Calculations on layered hexagonal (held flat) AlN with Zn on 4.17% of the cation sites and Ge on 4.17% of the cation sites (stress-free, one quasi-random Al44Zn2Ge2N48 cell) with HSE06 on r2SCAN+rVV10 geometries (remark: not checked against measurements) yield an energy above the wurtzite phase of 250.8 meV per formula unit.
With HSE06 on r2SCAN geometries, we obtain for an In atom (bonded to 5 O at 2.05 to 2.21 Å) in amorphous indium gallium oxide with an atomic In:Ga ratio of 2:1 (defect-free, melt-quenched sample 7) (remark: such values missed their lab check, which had only other elements; a learned potential made the glass) a ¹¹⁵In quadrupole coupling C_Q (eQV_zz/h) of 190 MHz.
Calculations on Tc on Ga's site in InGaZnO4 [P2/m] (Ga and Zn ordered in rows, charge +1, spin 3/2, about Cs symmetry, nucleus: Zn with 4 O at 1.96 to 2.02 Å, 3.41 Å from the atom with the most spin, mean of 2 alike) with r2SCAN on HSE06 geometries (remark: the isotropic part lacks core polarization) yield a ⁶⁷Zn isotropic hyperfine interaction A_iso of 5.69 MHz and an axial component (A∥ − A_iso)/2 of the ⁶⁷Zn hyperfine tensor of 0.34 MHz.
With RPBE//rev-vdW-DF2, we obtain for HCHO* on cod-precovered Ru(0001) (1.3 cod/nm²) (1.59 nm² cell, cod: 1,5-cyclooctadiene) (remark: the same calculation in rev-vdW-DF2 missed its lab check on clean surfaces; the clean surface's cell may differ in width) a coverage-induced change in adsorption energy from the clean surface (positive if weaker) of 0.02 eV.
Calculations on the vapor-phase protolysis AlH(CH3)2 + CH3C(O)OH -> AlH(CH3C(O)O)(CH3) + CH4 with transition-state theory with Eckart tunneling on CCSD(T)//ωB97X-D3(BJ) (remark: the same calculation in ωB97M-V missed its lab check on rates; in ωB97M-V at 300 °C it's limited by collisions, so only an upper bound; overstated, as the saddle lies below the reactants) yield a log10 of the bimolecular rate constant in cm³/(molecule·s) at 100 °C (high-pressure limit) of -9.4, a log10 of the bimolecular rate constant in cm³/(molecule·s) at 200 °C (high-pressure limit) of -9.3, a log10 of the bimolecular rate constant in cm³/(molecule·s) at 300 °C (high-pressure limit) of -9.4 and a log10 of the bimolecular rate constant in cm³/(molecule·s) at 400 °C (high-pressure limit) of -9.6.
With LAK on r2SCAN geometries, we obtain for an In atom (with a share of the trapped electrons; neighbours O at 2.06, 2.14 and 2.16 Å; nearest metal Zn at 2.99 Å; 1.23 Å from the defect) at an O vacancy (charge 0; the missing O was bonded to 3 In and 1 Zn; nearest metals In at 1.2 Å, In at 2.2 Å, In at 2.4 Å, Zn at 2.6 Å and In at 3.6 Å) in amorphous indium zinc oxide with an atomic In:Zn ratio of 2:1 (remark: such values missed their lab check, which had only other elements; a learned potential made the glass; it may ionize in a larger cell) a ¹¹⁵In quadrupole coupling C_Q (eQV_zz/h) of -251 MHz and an asymmetry parameter η of the electric field gradient tensor of 0.70.
Calculations on a pair made of a Mg-on-Al substitution and a Zn-on-Al substitution (MgAl–ZnAl) in α-Al2O3 (charge +1, spin 3/2, about C1 symmetry, nucleus: Al with 6 O at 1.83 to 1.99 Å, 6.6 Å from the atom with the most spin) with r2SCAN on HSE06 geometries yield a quadrupole coupling constant CQ(²⁷Al) of -2.45 MHz and a net unpaired spin inside the atomic Voronoi polyhedron of -0.006 electrons.
Calculations on polar o-Hf0.5Zr0.5O2 co-doped on the cation sublattice with Sr (3.12%) and Ta (6.25%) (zero stress, single Zr15Hf14Ta2SrO64 SQS, single domain, axis 1 ∥ long axis, axis 3 ∥ P (fluorite reference)) with LDA (remark: not checked against measurements) yield an elastic stiffness C11 of 401 GPa, an elastic stiffness C22 of 393 GPa, an elastic stiffness C33 of 371 GPa, an elastic stiffness C23 of 134 GPa, an elastic stiffness C13 of 129 GPa and an elastic stiffness C12 of 166 GPa.